{"compound": "BaCa2Mg", "space_group": "Fm-3m", "method": "AM05+SOC", "remark": "doubtful", "average v_F [10⁵ m/s]": 3.353}
{"compound": "spinel trihafnium tetranitride", "method": "r2SCAN+D3(BJ)", "⟨ε_∞⟩": 8.017, "orientationally averaged refractive index in the long-wavelength limit": 2.831, "double refraction (n_e − n_o)": 0.000}